Q: What does r2SCAN give for Y2Sc4Al3C3 in C2/c, No. 15?
A: The dNN(Sc–C) is 2.25 Å, the dNN(Y–C) is 2.51 Å and the shortest Al–Al distance is 2.92 Å.

Q: What does r²SCAN+rVV10 give for Zn3In2Cl8 in C2/m, No. 12?
A: The dNN(Zn–Cl) is 2.23 Å and the dNN(In–Cl) is 2.86 Å.

Task: estimate the r²SCAN+rVV10 result for CoPaTe2 in R3m, No. 160.
Answer: dNN(Co–Te) 2.63 Å and dNN(Co–Pa) 2.65 Å

Task: estimate the r²SCAN+rVV10 result for ScSb3Te6 in R-3m.
Answer: dNN(Sc–Te) 2.93 Å and dNN(Sb–Te) 2.94 Å

Q: What does r²SCAN+rVV10 give for RbS3 in P21/c?
A: The shortest S–S distance is 2.02 Å and the dNN(Rb–S) is 3.23 Å.

Task: estimate the r2SCAN result for Ga8BiAs7 in F-43m, No. 216.
Answer: dNN(Ga–As) 2.45 Å and dNN(Ga–Bi) 2.61 Å

Q: What does r2SCAN give for U3TaC4 in P2/c, No. 13?
A: The dNN(Ta–C) is 2.26 Å and the dNN(U–C) is 2.37 Å.

Task: estimate the r²SCAN+U result for SnVO4 in Cmmm, No. 65.
Answer: dNN(V–O) 1.89 Å and dNN(Sn–O) 2.05 Å

Task: estimate the r2SCAN result for HoNiO3 in Pnma.
Answer: dNN(Ni–O) 1.91 Å and dNN(Ho–O) 2.23 Å

Q: What does r2SCAN give for AgCuF3 in P-1?
A: The dNN(Cu–F) is 1.89 Å and the dNN(Ag–F) is 2.40 Å.

Q: What does r2SCAN give for BaSF in C2/m, No. 12?
A: The shortest S–S distance is 2.10 Å and the dNN(Ba–F) is 2.65 Å.

Q: What does r2SCAN give for Nb7B4C4 in Immm, No. 71?
A: The shortest B–B distance is 1.83 Å, the dNN(Nb–C) is 2.12 Å and the dNN(Nb–B) is 2.36 Å.

Task: estimate the r2SCAN result for Y3TaO7 in Cmcm, No. 63.
Answer: dNN(Ta–O) 1.97 Å and dNN(Y–O) 2.19 Å

Task: estimate the r2SCAN result for AgBS2 in R3c, No. 161.
Answer: dNN(B–S) 1.80 Å and dNN(Ag–S) 2.51 Å

Q: What does r2SCAN give for NiPS in P213, No. 198?
A: The dNN(P–S) is 2.13 Å and the dNN(Ni–P) is 2.30 Å.

Task: estimate the r2SCAN result for Al3Ge in Pm-3m, No. 221.
Answer: shortest Al–Al distance 2.86 Å and dNN(Al–Ge) 2.86 Å

Q: What does r²SCAN+rVV10 give for SrSnBi in Cmcm, No. 63?
A: The dNN(Sn–Bi) is 2.94 Å and the dNN(Sr–Bi) is 3.32 Å.

Q: What does r²SCAN+rVV10 give for PdTe5 in P2/m, No. 10?
A: The dNN(Pd–Te) is 2.70 Å and the shortest Te–Te distance is 2.84 Å.

Q: What does r²SCAN+U+rVV10 give for MnF4 in Cmce, No. 64?
A: The dNN(Mn–F) is 1.73 Å.

Task: estimate the r²SCAN+rVV10 result for ordered ZnSnAs1.5P0.5 in C2, No. 5.
Answer: dNN(Zn–P) 2.36 Å, dNN(Zn–As) 2.45 Å and dNN(Sn–P) 2.54 Å

Q: What does r2SCAN give for Cr3CP in Cmcm, No. 63?
A: The dNN(Cr–C) is 1.91 Å and the dNN(Cr–P) is 2.38 Å.

Q: What does r2SCAN give for ilmenite-type CuVO3 in R-3, No. 148?
A: The dNN(V–O) is 1.77 Å and the dNN(Cu–O) is 2.02 Å.

Q: What does r2SCAN give for zircon-type TbCrO4?
A: The dNN(Cr–O) is 1.69 Å and the dNN(Tb–O) is 2.32 Å.

Task: estimate the r2SCAN result for SrTiO3 in P21/m, No. 11.
Answer: dNN(Ti–O) 1.75 Å and dNN(Sr–O) 2.45 Å

Task: estimate the r2SCAN result for Sn4P3 in R-3m, No. 166.
Answer: dNN(Sn–P) 2.67 Å

Task: estimate the r²SCAN+rVV10 result for Ti2AsTe2 in R-3m.
Answer: dNN(Ti–As) 2.57 Å and dNN(Ti–Te) 2.77 Å

Q: What does r²SCAN+U give for Ba2VO4 in P21/c, No. 14?
A: The dNN(V–O) is 1.77 Å and the dNN(Ba–O) is 2.59 Å.

Q: What does r2SCAN give for ZnVSF5 in P-1?
A: The dNN(V–F) is 1.87 Å, the shortest S–S distance is 1.99 Å and the dNN(Zn–F) is 2.00 Å.

Q: What does r2SCAN give for ZnNi4O8 in R-3m, No. 166?
A: The dNN(Ni–O) is 1.86 Å and the dNN(Zn–O) is 2.11 Å.

Task: estimate the r2SCAN result for Ag4(SO4)Te in P213, No. 198.
Answer: dNN(S–O) 1.47 Å, dNN(Ag–O) 2.39 Å and dNN(Ag–Te) 2.78 Å

Task: estimate the r²SCAN+rVV10 result for BaRhGa in P4/nmm, No. 129.
Answer: dNN(Rh–Ga) 2.51 Å and dNN(Ba–Rh) 3.29 Å

Task: estimate the r2SCAN result for Al2W3O12 in Pbcn, No. 60.
Answer: dNN(W–O) 1.77 Å and dNN(Al–O) 1.86 Å